ordered Sn0.5Ge0.5O2 (space group Cmmm, No. 65), Na interstitial defect (Na_i) by a hydrogen-like model (on r2SCAN's band mass) (remark: a hydrogen-like estimate) -> defect's donor level, below the conduction-band bottom 0.02 eV, defect's deepest level, from the nearer band edge 0.02 eV
Nb2VC2 (space group C2/c), (131) surface by DFT-r2SCAN -> work function 3.92 eV
Ag2ZnGeTe2S2 (space group C2, No. 5) by DFT-HSE06 -> calculated band gap 0.98 eV
CsSnSe3 (space group P-1, No. 2) by r2SCAN+rVV10 -> density 4.80 g/cm³, energy above competing phases -15 meV/atom, cohesive energy 3.29 eV/atom [experimental value: density = 4.762 g/cm³ (triclinic, single crystal, X-ray density)]